DFT-r2SCAN gives an O-vacancy defect near the Hf0.5Zr0.5O2(100) (orthorhombic)/SiO2 (amorphous) interface (5.9 Å into the orthorhombic Hf0.5Zr0.5O2 from interface 1, total charge +1, reaction: H in the O vacancy → the vacancy + H on a nearby anion) (remark: one path at one site in one model; not checked against measurements) a forward barrier of 2.89 eV, a reverse barrier of 0.03 eV and a reaction energy (final less initial state) of 2.85 eV.

DFT-r2SCAN gives a pair made of O in an interstitial position and antisite Si on the C sublattice in 4H-SiC [P63mc, no. 186] (4H polytype, charge +2, C1 symmetry) a mean distance from O to 3 Si neighbours (for the defect's O) of 1.725 Å, a bond length Si-O (the 2nd shortest at the defect) of 1.724 Å and a net spin moment of 0 μB.